Crystal	Space group	System	Functional	Remark	Result
AuAg	R-3m	-	MACE-MPA-0 (machine-learned potential)	-	mean atomic volume 18.0 A^3/atom
Ga2AuCuTa8	P422	1/1 superlattice	MACE-MPA-0 (machine-learned potential)	-	mean atomic volume 17.0 A^3/atom
L12 SnPd3	Pm-3m	-	RPA@r²SCAN	-	ΔE_f -0.56 eV/atom
V2CSn MAX phase	P63/mmc	-	optB88-vdW	-	DOS within ~0.4 eV of E_F 0.799 states/eV per atom
SnInCu6	P4/nmm	2/2 superlattice	HSE06	-	mean atomic volume 14.4 A^3/atom
Sr4CaCdN2Bi2	P4/mmm	2/2 superlattice	SCAN	doubtful: it includes the strain energy of another functional's geometry	ΔE_f -0.90 eV/atom
ordered Mo0.75W0.25SSe	Pm	-	rev-vdW-DF2	-	mean atomic volume 19.3 A^3/atom
ScInN2	Pmn21	2 + 2 superlattice	SevenNet-0 (machine-learned potential)	-	Hill shear modulus 45.82 GPa; Young's modulus (Voigt–Reuss–Hill average) 122.9 GPa; polycrystalline Poisson's ratio ν (Hill average) 0.341; longitudinal sound speed in the polycrystalline material 6.121 km s⁻¹; shear sound speed (polycrystalline) 3.005 km s⁻¹; Debye temperature from elastic wave velocities 404.2 K